* Ba2Sr2AsBiO (Imm2): hybrid DFT (HSE06) mean distance from Ba to its nearest neighbour 2.896 Å